crystal  symmetry  functional  rms displacement at 298 K (Ag, c) [Å]  rms displacement at 298 K (Ag, perpendicular to c) [Å]  rms displacement at 298 K (Cu, c) [Å]  rms displacement at 298 K (Cu, perpendicular to c) [Å]  rms displacement at 298 K (Mn, c) [Å]  rms displacement at 298 K (Mn, perpendicular to c) [Å]
AgCu2MnSe4  I-42m, tetragonal  r²SCAN  0.171  0.191  0.180  0.147  0.129  0.143